We ran BEEF-vdW on the AlCuNiIr (110) surface (F-43m) (4.1 Å thick film) and found that its average DOS within approximately ±0.2 eV of the Fermi level is 0.960 states/eV per atom.

We ran vdW-DF on the Zn$_{4}$Au$_{5}$Ge (101) surface (P4/mmm) (9.4 Å thick film) and found that its average DOS within approximately ±0.2 eV of the Fermi level is 0.348 states/eV per atom.

We ran HSE06 on the (010) surface of Ca2PdCuAl4 (Amm2) (6.2 Å film) and found that its average DOS within approximately ±0.2 eV of the Fermi level is 0.608 states/eV per atom.

We ran HISS on a (110) film of Pd$_{2}$Pt$_{3}$ (parent-cubic {100} orientation, thickness of about 8 Å, with replacement of the outermost palladium by copper) and found that its average DOS within approximately ±0.2 eV of the Fermi level is 0.737 states/eV per atom.